Calculations on the Se dopant occupying void site 2, surrounded by 2 Ti and 6 Si atoms, in the film of amorphous-Ti0.50Si0.50-on-Si contact sample 1 with r2SCAN (VASP, relaxed, force limit: 0.01) yield a segregation energy from the bulk of -1.83 eV, a shift of the electron barrier of 0.056 eV and a volume added by the dopant of 13.1 Å³. Calculations on a Σ9(221) grain boundary in Cu with O in hole 1 with LDA (CP2K, on a learned potential's structure, grid ry: 600, mesh ang: 28, transmission mesh ang: 130) yield a specific resistance of 0.796 fΩ m². With HSE06, we obtain for F hopping along Si⁰-Si³⁺-O at a Si(111)/SiO2 interface, model A (entry 45: Si-Si 2.36 Å, Si-O-Si 141°) with charge -1 a formation energy relative to the atom in crystalline Si and a host with the same charge of -0.88 eV, an energy change in the hop of -1.51 eV and a migration barrier of 0 eV. With LDA (SIESTA, on a learned potential's structure, basis: double-ζ polarised, transmission mesh ang: 130), we obtain for the clean Σ5(210) Cu GB a specific resistance of 0.145 fΩ m². Calculations on the elementary silicon diffusion step for charge q = +1 via Si(4+)-O-Si(4+) in amorphous SiO2 structure F (crossing 24, 131° Si-O-Si angle) with HSE06 (CP2K, on relaxed structures, arrangements: 3, mesh: 1) yield a formation energy relative to the atom in crystalline Si and a host with the same charge of -0.39 eV. With r2SCAN (CP2K, relaxed, arrangements: 3), we obtain for Ge migration along O-Si⁴⁺-O in a-SiO2 under -10.0% strain (model A, around site 9, Si-O-Si angles 123° and 127°) a formation energy relative to the atom in crystalline Si of 4.45 eV. Calculations on a Σ13(510) grain boundary in Mo with C for its tight atom with HSE06 (our DFT code, on a learned potential's structure, coarse mesh) yield a segregation energy per defect of -1.57 eV and a boundary energy of 1.17 J/m². With HSE06 + SOC, we obtain for the P-on-Ge substitutional defect with 1 Ti and 3 Ge neighbours in the amorphous Ti0.50(Si,Ge)0.50 overlayer on Si0.5Ge0.5 (contact sample 11, site 3) a segregation energy from the bulk of -1.25 eV and a shift of the electron barrier of -0.043 eV. Calculations on substitutional B on Si site 2 of plane 3, with 4 Si nearest neighbors, in sample 10 of an amorphous Ti0.50Si0.50 contact to Si with r2SCAN yield a volume added by the dopant of -9.72 Å³, an energy left once the dopant is taken out of 0.00066 eV and a volume change left once the dopant is taken out, in size of 0.072 Å³. Calculations on a Σ5(310) Mo grain boundary with O at interstitial sites 1 and 3 and C at the tight substitutional site with r2SCAN (our DFT code, on a learned potential's structure) yield a specific resistance of 2.274 fΩ m². Calculations on oxygen on the (110) face of tungsten subjected to -2% strain with HSE06 (our DFT code, free layers: 2, layers: 4) yield a O adsorption energy at 1/4 ML of -4.13 eV, a O adsorption energy from 1/4 to 1/2 ML of -4.10 eV and a change in work function at 1/4 ML of -0.17 eV. With r2SCAN (CP2K, on a learned potential's structure, mesh ang: 28, transmission mesh ang: 130), we obtain for a Σ17(410) grain boundary in Cu with S for its tight atom a specific resistance of 0.637 fΩ m². Calculations on the As jump across Si(II)-O-Si(IV) bridge no. 21 (bond angle 148°) in model A of the SiO2/Si(001) interface with HSE06 (VASP, on relaxed structures, arrangements: 3, test path: True) yield a migration barrier of 1.08 eV. Calculations on O/Ag/Au/Ag(111) at +0.5% strain with the mean of r2SCAN and BEEF-vdW yield a O adsorption energy at 1/4 ML of -0.48 eV and an energy of swapping the top two layers under oxygen of 0.13 eV/atom. With the mean of r2SCAN and BEEF-vdW, we obtain for a +4% strained Ru/Ru/Pd(111) slab with adsorbed O atoms a O adsorption energy from 1/2 to 1 ML of -2.03 eV and an energy of swapping the top two layers under oxygen of 0.00 eV/atom. With r2SCAN, we obtain for C for Si in plane 2 (site 1, with 2 Ge and 2 Si as neighbours) at a contact of amorphous Ti0.62(Si,Ge)0.38 on Si0.5Ge0.5, sample 1 a volume added by the dopant of -14.4 Å³, an energy left once the dopant is taken out of 0.00061 eV and a volume change left once the dopant is taken out, in size of 0.14 Å³. Calculations on a Σ11(113) Ir grain boundary with C segregated to interstitial site 1 with r2SCAN yield a segregation energy per defect of -0.53 eV, a boundary energy of -0.0900 J/m², an excess volume of 0.568 Å and a specific resistance of 0.541 fΩ m². With r2SCAN (our DFT code, on VASP's structure, k points: 4), we obtain for Si-site Ga at the junction of amorphous Ti0.50Si0.50 with Si (sample no. 15, layer 1, site no. 3, local environment: 2 Ti, 3 Si) a segregation energy from the bulk of -0.97 eV and a shift of the electron barrier of 0.085 eV. Calculations on a Σ13(510) grain boundary in Mo with S in hole 1 and C in hole 2, in a 2-fold cell with r2SCAN yield an excess volume of 0.548 Å and a specific resistance of 0.878 fΩ m². With BEEF-vdW (VASP, free layers: 2, k points: 12, layers: 4), we obtain for O* on the Au(111)-supported Pt monolayer a O adsorption energy at 1/4 ML of -1.37 eV. Calculations on the formation of H3Si–SiH(OCH3)–SiH3 from SiH(OCH3) and H3Si–SiH3 by insertion with CCSD(T) at the basis limit yield an insertion barrier of 42.42 kJ/mol, a reaction energy of -161.80 kJ/mol and a singlet-triplet gap of the attacker of 174.54 kJ/mol. Calculations on the Mo Σ3(110) twist GB with r2SCAN yield a boundary energy of 0.7 J/m² and an excess volume of 0.0591 Å. With r2SCAN (VASP, free layers: 2, k points: 24, layers: 4), we obtain for O on 2 ML Pd/Pt(111) a O adsorption energy at 1/4 ML of -1.47 eV. With ωB97M-V (PySCF, def2-TZVPD, basis: jun-cc-pV(Q+d)Z), we obtain for the formation of H3C–Al(OH)–SiH3 from Al(OH) and H3C–SiH3 by insertion an insertion barrier of 185.71 kJ/mol. Calculations on substitutional Al on Si site 4 (6 Ti, 2 Ge and 2 Si neighbors) in the amorphous Ti0.62(Si,Ge)0.38 contact layer on Si0.5Ge0.5 (sample 4) with r2SCAN (VASP, relaxed, k points: 4) yield a segregation energy from the bulk of -0.23 eV, a shift of the electron barrier of -0.02 eV and a volume added by the dopant of 1.04 Å³. With HSE06 (our DFT code, on a learned potential's structure, mesh ang: 24), we obtain for a Σ13(134) W grain boundary with H at interstitial site 2 a segregation energy per defect of -0.9 eV and a boundary energy of 2.16 J/m². With the mean of r2SCAN and BEEF-vdW, we obtain for oxygen on Rh_ML/Ir(111) exposed to 1000 L O2 at 250 K an adsorption energy of the last O atoms of -1.51 eV and a mean O adsorption energy of -1.73 eV. Calculations on Si-site Sb at the junction of amorphous Ti0.50Si0.50 with Si (sample no. 10, layer 1, site no. 2, local environment: 2 Ti, 2 Si) with HSE06 (VASP, unrelaxed, k points: 2, spin orbit: False) yield a segregation energy from the bulk of -1.66 eV and a shift of the electron barrier of -0.280 eV. With r2SCAN, we obtain for substitutional Sn on Si site 3 of plane 3, with 4 Si nearest neighbors, in sample 4 of an amorphous Ni0.50Si0.50 contact to Si a volume added by the dopant of 7.47 Å³, an energy left once the dopant is taken out of 0.0014 eV and a volume change left once the dopant is taken out, in size of 0.25 Å³. With r2SCAN (our DFT code, on a learned potential's structure, mesh ang: 32), we obtain for a 2-fold Ru(10-11) GB supercell with C_i at site 3 and C_Ru at the large-volume site a segregation energy per defect of 0.15 eV and a boundary energy of 0.78 J/m². Calculations on N hopping along O-Si⁴⁺-O in amorphous SiO2, model A (around 78: Si-O-Si 137° and 132°) with HSE06 yield an energy change in the hop of -0.540 eV. Calculations on the formation of H3Si–BF–NH2 from BF and H3Si–NH2 by insertion with CCSD(T) at the basis limit yield a binding energy of the complex of 1.95 kJ/mol, an insertion barrier of 29.37 kJ/mol and a reaction energy of -253.77 kJ/mol.